GGA-PBEsol run on zinc-blende BP (F-43m), (110) surface, 6.4 Å film finished: electron affinity = 5.2 eV
GGA-PBE run on β-AgMgSb (P4/nmm), neutral silver on the antimony site, 24-site supercell finished: mean outward shift of the defect site's first shell of neighbours = -0.062 Å, largest shift of a host atom = 0.140 Å
GGA-PBE run on AlIn7Ga4Te2Se10, two-dimensional structure finished: calculated band gap = 1.5 eV
GGA-PBE run on ordered Sc0.5In0.25Al0.25N (C2/m) (remark: without LO-TO splitting) finished: highest zone-center phonon frequency = 635 cm-1